DFT results

We ran r²SCAN on Nb impurity at the bcc-Mo Σ11(113)[11̄0] STGB (solute on the Mo site 2.7 Å away from the interface plane, boundary area of 0.99 nm² per solute atom) (remark: this method missed its lab check) and found that its solute binding energy relative to a substitutional site in bulk Mo, negative if bound is -0.09 eV.